vitreous SrTiO3, reaction Ti-O + NH3 → Ti-NH2 + H-O of one molecule with one Ti-O bond, search over bonds of this kind, lowest result | r2SCAN+rVV10 (remark: barely checked against measurements; a learned potential made the glass; probably about 0.2 eV too low, to judge by coupled cluster on molecules; the search is unsure in glasses with a metal; the attacked bond doesn't fully break) | transition-state energy (relative to the free gas and the empty glass) 0.12 eV
Ge(100)-(2×1), with one OH and one H on each dimer, and every OH on the same side of the row, N atom (in C6H18N3Sn; bonded to 2 C and Sn; one of 3 alike) of the adsorbed product of the step O-H* + Sn(NMe2)4 → O-Sn(NMe2)3* + HNMe2, coverage 0.78 per nm² | PBEsol ΔSCF on r2SCAN+rVV10 geometries (remark: its lab check passed, but had no case like this; the product may have lower forms) | core-level N 1s binding energy (from the vacuum level of the adsorbate-free surface, calibrated to one measured line) 403.20 eV
H2O2 + Ge(OH)(OGeH3)3 reaction yielding Ge(OH)(OOH)(OGeH3)2 + GeH3(OH) in water, solutes in molecular (undissociated) form, 1 M in pure water, implicit solvation only | ωB97M-V/C-PCM//B3LYP-D4 (remark: checked against only a few measurements) | Gibbs energy of reaction at 25 °C 18.5 kJ/mol
dissociation of adsorbed SiHCl3 into adsorbed SiCl3 and H on the Br-covered, Si-terminated NbSi2(10-12) surface (6.5 Br nm⁻²), cell cross-section 1.53 nm^2 | optB88-vdW//rev-vdW-DF2 (remark: the same calculation in rev-vdW-DF2 missed its lab check on clean surfaces' barriers; the barrier may be too high, as the path starts above the reactants' lowest state; the surface itself rearranges; the layer rearranges into a higher form than its reference, and a lower one may exist) | energy of the transition state relative to the gas-phase reactant 1.00 eV
4H-SiC (P63mc, hexagonal), carbon-gallium pair (C_Si–Ga_Si), 4H polytype, charge 0, spin 1/2, on the hexagonal site of Si and the quasi-cubic site of Si, about Cs symmetry, nucleus: C with 1 C at 1.59 Å, 2 Si at 1.93 Å and 1 Ga at 2.20 Å, with the most spin | HSE | principal ¹³C hyperfine value (smallest in size) 7.42 MHz | principal ¹³C hyperfine value (middle in size) 9.04 MHz | principal ¹³C hyperfine value (largest in size) 132 MHz | core-polarization part of the isotropic ¹³C hyperfine coupling -48.7 MHz
gaseous CF3CF2CHF2, name: 1,1,1,2,2,3,3-heptafluoropropane | binary-encounter-Bethe (BEB) theory on G0W0 levels//ωB97X-D3(BJ) (remark: this method missed its lab check) | peak total electron-impact ionization cross section 12.6 Å²
reaction Al(C2H5)2(EtCp)* → Al(C2H5)(EtCp)* + C2H5* on Al-terminated NiAl(100) | harmonic transition-state theory on RPBE//rev-vdW-DF2 (remark: an adsorbate's ring lies on the surface, and has nearly left its metal) | log10 of the forward rate constant in s⁻¹ (200 °C) 6.8 | log10 of the forward rate constant in s⁻¹ (300 °C) 7.9 | log10 of the forward rate constant in s⁻¹ (400 °C) 8.7 | log10 of the backward rate constant in s⁻¹ (300 °C, per site at unit coverages) 2.4
oxidation of the In–P bond in In(OH)2(H2O)-PH2 (a cluster model of InP) by aqueous H2O2 in the presence of H3O⁺, 1 mol dm⁻³ preassociated etchant, 3 further water molecules treated explicitly, oxidation in more than one elementary step | ωB97M-V/SMD//B3LYP-D4 (remark: this method missed its lab check; includes the metal's uptake of water; the metal may hold too few waters) | electronic energy of the third transition state relative to the separated reactants (In-O forms and In-P breaks) -408.6 kJ/mol
monoclinic Ga2O3, lithium-zirconium pair (Li_Ga–Zr_Ga), charge 0, spin 1/2, on the Ga site with 4 O at a mean 1.84 Å and the Ga site with 6 O at a mean 2.00 Å, about C1 symmetry, nucleus: Ga with 4 O at 1.83 to 1.86 Å, 3.28 Å from the atom with the most spin | PBEsol on HSE06 geometries (remark: the isotropic part lacks core polarization) | isotropic ⁶⁹Ga hyperfine coupling a -22.3 MHz | axial ⁶⁹Ga hyperfine coupling b (A∥ = a + 2b) 0.71 MHz
a-InGaO (In:Ga = 2:1), O atom (bonded to 3 In and 1 Ga at 2.00 to 2.21 Å), melt-quench model no. 7, without defects | r²SCAN (remark: such values missed their lab check; a learned potential made the glass) | quadrupole coupling C_Q of ¹⁷O -2.72 MHz | field-gradient asymmetry η 0.35
a-InGaO (In:Ga = 3:1), O atom (bonded to 4 In; 3.96 Å from the defect) at interstitial H (charge +1; as a hydroxyl; nearest metals In at 2.6 Å, In at 2.6 Å, In at 2.6 Å, In at 2.8 Å and In at 3.2 Å) | HSE06 on r2SCAN geometries (remark: such values missed their lab check; a learned potential made the glass; includes a lasting rearrangement of the glass; the sign means little, as η is near 1) | quadrupole coupling C_Q of ¹⁷O 1.44 MHz
rearranged, initially bare monoclinic ZrO2(001) surface in which 2.8 O atoms per nm² have each been replaced by 2 Cl, 1.07 nm^2 surface supercell | r2SCAN+rVV10 (remark: a rebuilt layer, which a real surface needn't reach) | mean Bader charge before the modification (surface Zr bonded to 2 Cl of the added atoms) 2.61 e | mean Bader charge after the modification (surface Zr bonded to 2 Cl of the added atoms) 2.60 e | mean length of the intact back bonds to O before the modification (surface Zr bonded to 2 Cl of the added atoms) 2.133 Å | mean length of the intact back bonds to O after the modification (surface Zr bonded to 2 Cl of the added atoms) 2.130 Å